DFT results

PbVO3 [P4mm] (no spin) was studied in DFT (PBE) (remark: doubtful: it includes the strain energy of another functional's geometry), where its energy difference E − EFM (reference initialized as FM) equals 140.1 meV per V atom. A15 V3Ga (no spin) was studied in WC (remark: doubtful: it includes the strain energy of another functional's geometry), where its energy difference E − EFM (reference initialized as FM) equals 1.34 meV per V atom. Within AM05, VNbO4 [P21] (no spin) (remark: doubtful) is found to have an energy difference E − EFM (reference initialized as FM) of 195.1 meV per V atom. Within rSCAN, calcite-type VBO3 (no spin) (remark: doubtful: it includes the strain energy of another functional's geometry) is found to have an energy difference E − EFM (reference initialized as FM) of 1354 meV per V atom. TaVO4 [Cmmm] (no spin) was studied in TPSS (remark: doubtful: it includes the strain energy of another functional's geometry), where its energy difference E − EFM (reference initialized as FM) equals 627.2 meV per V atom. Within rev-vdW-DF2, VNbSe4 [P2_1/c] (no spin) (remark: doubtful: it includes the strain energy of another functional's geometry) is found to have an energy difference E − EFM (reference initialized as FM) of 100.9 meV per V atom. Within DFT (LDA), WVSe2Te2 [P-6m2] (no spin) (remark: doubtful: it includes the strain energy of another functional's geometry) is found to have an energy difference E − EFM (reference initialized as FM) of -9.57 meV per V atom. BaVO2S [Pmm2] (spins alternating (010) planes) was studied in r²SCAN+rVV10 (remark: doubtful: it includes the strain energy of another functional's geometry), where its energy difference E − EFM (reference initialized as FM) equals 32.51 meV per V atom. Within DFT (r2SCAN), HfVO4 [Pc] (no spin) (remark: doubtful: it includes the strain energy of another functional's geometry) is found to have an energy difference E − EFM (reference initialized as FM) of 442.4 meV per V atom. Within DFT (PBE), BiVS4 [P-6m2] (spins alternating (0001) planes) (remark: doubtful: it includes the strain energy of another functional's geometry) is found to have an energy difference E − EFM (reference initialized as FM) of 27.95 meV per V atom. SbVS4 [P63/mmc] (spins alternating (0001) planes) was studied in DFT (LDA) (remark: doubtful: it includes the strain energy of another functional's geometry), where its energy difference E − EFM (reference initialized as FM) equals 1.80 meV per V atom. Within BLYP, trirutile Ta2VO6 (spins alternating (001) planes) (remark: doubtful: it includes the strain energy of another functional's geometry) is found to have an energy difference E − EFM (reference initialized as FM) of -3.06 meV per V atom. Within DFT (r2SCAN), VSnTe4 [P3m1] (no spin) (remark: doubtful: it includes the strain energy of another functional's geometry) is found to have an energy difference E − EFM (reference initialized as FM) of 624.6 meV per V atom.